First-principles data

r²SCAN+rVV10 gives AgInBi (Immm) an interband ε2 (3 eV) of 11 and an interband ε2 (5 eV) of 3.6. r²SCAN gives La2In3Ga (Pmm2) an interband ε2 (0.5 eV) of 11, an interband ε2 (0.75 eV) of 9.2, an interband ε2 (1 eV) of 16, an interband ε2 (1.25 eV) of 28, an interband ε2 (1.5 eV) of 29 and an interband ε2 (2 eV) of 15. r²SCAN+rVV10 gives SnTe5 (P2/m) an interband ε2 (3 eV) of 8.0 and an interband ε2 (5 eV) of 2.8. r²SCAN predicts that Fe2CoAl (Immm) has an interband ε2 (0.5 eV) of 37, an interband ε2 (0.75 eV) of 26, an interband ε2 (1 eV) of 22, an interband ε2 (1.25 eV) of 17, an interband ε2 (1.5 eV) of 15 and an interband ε2 (2 eV) of 16. r²SCAN gives Ag2Zn (P-3m1) an interband ε2 (3 eV) of 3.3 and an interband ε2 (5 eV) of 3.7. r²SCAN predicts that Nb2Ru3Al (Cmmm) has an interband ε2 (3 eV) of 30 and an interband ε2 (5 eV) of 14. r²SCAN predicts that HfTiSbAs (P63mc) has an interband ε2 (0.5 eV) of 54, an interband ε2 (0.75 eV) of 40, an interband ε2 (1 eV) of 33, an interband ε2 (1.25 eV) of 24, an interband ε2 (1.5 eV) of 21 and an interband ε2 (2 eV) of 17. r²SCAN predicts that Ti3NbC (C2/m) has an interband ε2 (0.5 eV) of 92, an interband ε2 (0.75 eV) of 56, an interband ε2 (1 eV) of 41, an interband ε2 (1.25 eV) of 31, an interband ε2 (1.5 eV) of 26 and an interband ε2 (2 eV) of 22. r²SCAN gives ZrCoIn (P-62m) an interband ε2 (0.5 eV) of 32, an interband ε2 (0.75 eV) of 21, an interband ε2 (1 eV) of 20, an interband ε2 (1.25 eV) of 26, an interband ε2 (1.5 eV) of 26 and an interband ε2 (2 eV) of 27. r²SCAN predicts that Mn2O2Se (I4/mmm) has an interband ε2 (3 eV) of 2.1 and an interband ε2 (5 eV) of 3.4. r²SCAN gives AgSb (C2/m) an interband ε2 (0.5 eV) of 23, an interband ε2 (0.75 eV) of 13, an interband ε2 (1 eV) of 8.2, an interband ε2 (1.25 eV) of 6.2, an interband ε2 (1.5 eV) of 7.6 and an interband ε2 (2 eV) of 11. r²SCAN gives MgPt5Ga (P4/mmm) an interband ε2 (3 eV) of 14 and an interband ε2 (5 eV) of 5.7. r²SCAN predicts that MoRuP (Pnma) has an interband ε2 (0.5 eV) of 39, an interband ε2 (0.75 eV) of 36, an interband ε2 (1 eV) of 29, an interband ε2 (1.25 eV) of 33, an interband ε2 (1.5 eV) of 36 and an interband ε2 (2 eV) of 33. r²SCAN predicts that PdAu5Ga4 (C2/m) has an interband ε2 (3 eV) of 10 and an interband ε2 (5 eV) of 5.3. r²SCAN gives LaPdPtIn2 (P4/nmm) an interband ε2 (0.5 eV) of 79, an interband ε2 (0.75 eV) of 57, an interband ε2 (1 eV) of 37, an interband ε2 (1.25 eV) of 17, an interband ε2 (1.5 eV) of 15 and an interband ε2 (2 eV) of 13. r²SCAN gives CuZnGa (Pnma) an interband ε2 (0.5 eV) of 66, an interband ε2 (0.75 eV) of 45, an interband ε2 (1 eV) of 36, an interband ε2 (1.25 eV) of 24, an interband ε2 (1.5 eV) of 22 and an interband ε2 (2 eV) of 17. r²SCAN gives LaNi2Ga2 (P4/nmm) an interband ε2 (3 eV) of 10 and an interband ε2 (5 eV) of 7.0. r²SCAN gives Ti3NS3 (P21/m) an interband ε2 (3 eV) of 7.4 and an interband ε2 (5 eV) of 9.4. r²SCAN gives Ta2WCr (P4/mmm) an interband ε2 (3 eV) of 22 and an interband ε2 (5 eV) of 18. r²SCAN predicts that Sc2MgTiO (P4/mmm) has an interband ε2 (3 eV) of 12 and an interband ε2 (5 eV) of 6.9. r²SCAN gives ScAgGa (C2/m) an interband ε2 (0.5 eV) of 47, an interband ε2 (0.75 eV) of 51, an interband ε2 (1 eV) of 34, an interband ε2 (1.25 eV) of 22, an interband ε2 (1.5 eV) of 17 and an interband ε2 (2 eV) of 12. r²SCAN predicts that CaPdAuGe (P4/nmm) has an interband ε2 (3 eV) of 8.7 and an interband ε2 (5 eV) of 5.6. r²SCAN predicts that V5Mo4Re (P4/mmm) has an interband ε2 (3 eV) of 24 and an interband ε2 (5 eV) of 16. r²SCAN gives Sc6InGa (P4/mmm) an interband ε2 (0.5 eV) of 53, an interband ε2 (0.75 eV) of 35, an interband ε2 (1 eV) of 30, an interband ε2 (1.25 eV) of 31, an interband ε2 (1.5 eV) of 26 and an interband ε2 (2 eV) of 16. r²SCAN gives MgPt4 (Imma) an interband ε2 (0.5 eV) of 86, an interband ε2 (0.75 eV) of 69, an interband ε2 (1 eV) of 61, an interband ε2 (1.25 eV) of 48, an interband ε2 (1.5 eV) of 39 and an interband ε2 (2 eV) of 25. r²SCAN gives VMo2B2 (P4/mbm) an interband ε2 (0.5 eV) of 75, an interband ε2 (0.75 eV) of 49, an interband ε2 (1 eV) of 44, an interband ε2 (1.25 eV) of 39, an interband ε2 (1.5 eV) of 32 and an interband ε2 (2 eV) of 27. r²SCAN+rVV10 predicts that Ni3CoSe8 (C2/m) has an interband ε2 (3 eV) of 9.8 and an interband ε2 (5 eV) of 6.3. r²SCAN gives V3Fe2 (P4/mmm) an interband ε2 (0.5 eV) of 86, an interband ε2 (0.75 eV) of 53, an interband ε2 (1 eV) of 37, an interband ε2 (1.25 eV) of 32, an interband ε2 (1.5 eV) of 27 and an interband ε2 (2 eV) of 21. r²SCAN gives Ba2Pd4Sn3As (P-4m2) an interband ε2 (0.5 eV) of 76, an interband ε2 (0.75 eV) of 48, an interband ε2 (1 eV) of 27, an interband ε2 (1.25 eV) of 35, an interband ε2 (1.5 eV) of 22 and an interband ε2 (2 eV) of 9.4. r²SCAN predicts that TaRu2P (Cmcm) has an interband ε2 (3 eV) of 25 and an interband ε2 (5 eV) of 11. r²SCAN gives La2Ni3Rh (R-3m) an interband ε2 (3 eV) of 22 and an interband ε2 (5 eV) of 8.7. r²SCAN gives La2Ni4RhSb3 (P-4m2) an interband ε2 (0.5 eV) of 46, an interband ε2 (0.75 eV) of 30, an interband ε2 (1 eV) of 30, an interband ε2 (1.25 eV) of 25, an interband ε2 (1.5 eV) of 20 and an interband ε2 (2 eV) of 13.